DFT results

r²SCAN run on Sc₈C₃S₄F in R3̄m finished: occupation n_2p per F atom = 5.6, barycentre of the filled part of the F 2p band referenced to the Fermi energy = -9.20 eV
r2SCAN+rVV10 run on CaLaCuTe2Se in Cmcm finished: occupation n_5d per La atom = 2.0, occupation n_4f per La atom = 0.2, centre of gravity of the occupied La 4f states with respect to the top of the valence band = -1.45 eV, occupation n_3d per Cu atom = 9.8, centre of gravity of the occupied Cu 3d states with respect to the top of the valence band = -2.06 eV, occupation n_5s per Te atom = 1.8
r²SCAN run on BaFeAl₃ in Pm3̄m finished: imaginary part of the dielectric constant due to interband transitions at 3 eV = 17, imaginary part of the dielectric constant due to interband transitions at 5 eV = 7.0
r²SCAN run on La2Rh3Ir in R-3m finished: bare plasma frequency ω_pl = 3.45 eV, r.m.s. Fermi speed = 4.63 ×10⁵ m/s, resistivity–mean free path product (ρλ) = 19.7 ×10⁻¹⁶ Ω m², ω_p,min = 3.41 eV, maximum plasma frequency = 3.53 eV, ρ_0λ along the best axis = 19.0 ×10⁻¹⁶ Ω m²
r2SCAN+U run on Y2FeIrO7 in Imma finished: spontaneous magnetization = 0.27 T, spin polarization ratio at the Fermi level = 100 %
r2SCAN+SOC run on C14H14Cl4O in P-1 finished: valence-band spin splitting = 0.00 meV, k-linear spin-splitting coefficient of the valence band = 0.00 eV Å, conduction-band spin splitting = 0.00 meV, spin-splitting coefficient α_CB = 0.00 eV Å
HSE06 run on Ba2AmTeO6 in R-3 finished: theoretical smallest direct gap = 1.87 eV
r²SCAN run on Al₈SiO₁₄ in Pmc2₁ finished: d_NN(Si–O) = 1.60 Å, d_NN(Al–O) = 1.68 Å
r²SCAN run on Ni₂PdCu₅ in C2/m finished: theoretical energy gap = 0.00 eV
r2SCAN+rVV10 run on C₁₆H₂₀CaO₁₂P₂ in P1̄ finished: C44 = 10.3 GPa, C55 = 16.9 GPa, C66 = 11.3 GPa, C14 = 0.0 GPa, C15 = -13.9 GPa, C16 = -1.8 GPa
r2SCAN+rVV10 run on Rb₇Th₂P₆Se₂₁ in P1̄ finished: d_NN(P–Se) = 2.13 Å, d_NN(Th–Se) = 2.94 Å, d_NN(Rb–Se) = 3.33 Å
r2SCAN+rVV10 run on ScTe4 in P4/mcc finished: atomic volume = 31.2 A^3/atom
HSE06 run on Rb₄PmAc₃O₈ in R3̄m (remark: 4f levels left out) finished: theoretical band gap with SOC = 4.01 eV
r²SCAN run on Ru₃Ga₂Ge in Cmmm finished: modulus of rigidity (G) = 93.6 GPa, E = 247 GPa, Poisson ratio = 0.32, density = 10.6 g/cm3, B = 228 GPa, universal elastic anisotropy index = 0.02
r²SCAN run on K₆ReP₄ in P6₃mc finished: mean Re spin moment together with the spin it induces in its surroundings = 0.93 μB
r²SCAN run on Sc₃Ni₃Zn in Cmcm finished: V_zz(Zn) = 9.34 ×10²¹ V/m², EFG asymmetry (Zn) = 0.52, magnitude of the Zn quadrupole coupling constant = 27.5 MHz, max. NQR freq. (Zn) = 7.88 MHz
r²SCAN run on Ag₆GaSb in P4/mmm finished: orbital-resolved DOS at E_F for Ag 4d (eV⁻¹ per Ag atom) = 0.054, orbital-resolved DOS at E_F for Ga 4s (eV⁻¹ per Ga atom) = 0.12, orbital-resolved DOS at E_F for Ga 4p (eV⁻¹ per Ga atom) = 0.52, orbital-resolved DOS at E_F for Sb 5s (eV⁻¹ per Sb atom) = 0.046, orbital-resolved DOS at E_F for Sb 5p (eV⁻¹ per Sb atom) = 0.61
r2SCAN+U run on CoP2O7 in P-1 finished: splitting between the top valence band and the next same-spin band = 0.00 eV
r2SCAN+rVV10 run on BaIn₂ThTe₄ in P2/m finished: CBM effective mass = 0.79 m₀
r2SCAN+rVV10 run on BaGaSb in P3m1 finished: ΔE(VB1–VB2) = 1.21 eV
r²SCAN run on Y₆Fe₂In in Immm finished: density of states at the Fermi level = 0.75 per eV per atom
r2SCAN+rVV10 shifted to the HSE06 gap run on LaSeF in Pnma finished: real part of the refractive index for E ∥ a at 589 nm = 2.39, refractive index for 589 nm light polarised parallel to the b-axis = 2.16, c-axis refractive index at 589 nm = 2.22
r²SCAN run on CrZn₈ in I4/mmm finished: wavelength of the reflectance dip = 410 nm, R at the reflectance dip = 60 %
r2SCAN+rVV10 run on La₄AlTe₃ in P2/c finished: orbital-resolved DOS at E_F for La 5d (eV⁻¹ per La atom) = 0.52, orbital-resolved DOS at E_F for La 4f (eV⁻¹ per La atom) = 0.085, orbital-resolved DOS at E_F for Al 3p (eV⁻¹ per Al atom) = 0.39, orbital-resolved DOS at E_F for Te 5s (eV⁻¹ per Te atom) = 0.003, orbital-resolved DOS at E_F for Te 5p (eV⁻¹ per Te atom) = 0.060
r²SCAN run on HfCoZn₃ in P2₁/m finished: V_zz(Hf) = 27.3 ×10²¹ V/m², EFG asymmetry (Hf) = 0.17, magnitude of the Hf quadrupole coupling constant = 2222 MHz, max. NQR freq. (Hf) = 475 MHz, V_zz(Co) = 4.41 ×10²¹ V/m², EFG asymmetry (Co) = 0.42
r2SCAN+U run on Bi2ZnCrO6 in P1 finished: V_zz(Zn) = 4.58 ×10²¹ V/m², EFG asymmetry (Zn) = 0.72, magnitude of the Zn quadrupole coupling constant = 13.5 MHz, max. NQR freq. (Zn) = 3.74 MHz, V_zz(Cr) = -7.33 ×10²¹ V/m², EFG asymmetry (Cr) = 0.60
r2SCAN+U run on BaMnPuO6 in P-31c finished: mean Bader charge on barium atoms = 1.70 e, mean Bader charge on manganese atoms = 1.99 e, mean Bader charge on plutonium atoms = 2.66 e, mean Bader charge on oxygen atoms = -1.06 e
r²SCAN run on Mg₆Pt₂Ag in P3̄m1 finished: orbital-resolved DOS at E_F for Pt 5d (eV⁻¹ per Pt atom) = 0.18, orbital-resolved DOS at E_F for Ag 4d (eV⁻¹ per Ag atom) = 0.037
r²SCAN run on SrCrN₃ in Cmcm finished: mean Sr Bader volume = 17.8 Å³, mean Cr Bader volume = 9.1 Å³, mean N Bader volume = 14.2 Å³
r²SCAN run on Ba₃CaOs₂O₉ in P3̄m1 finished: antiferromagnetic-to-paramagnetic transition temperature = 429 K, mean-field ordering temperature = 799 K, asymptotic Curie temperature = -949 K, energy width of the spin-wave spectrum = 162 meV, fastest spin-wave speed = 60 km/s, velocity of the slowest spin waves = 49 km/s
r²SCAN run on Pd8AuIn2 in C2/m finished: V_zz(In) = -4.56 ×10²¹ V/m², EFG asymmetry (In) = 0.86, magnitude of the In quadrupole coupling constant = 85.2 MHz, max. NQR freq. (In) = 13.3 MHz
r2SCAN+U run on Ba₃MnRu₂O₉ in P3̄m1 finished: mean Ba Bader volume = 20.9 Å³, mean Mn Bader volume = 9.0 Å³, mean Ru Bader volume = 9.8 Å³, mean O Bader volume = 12.0 Å³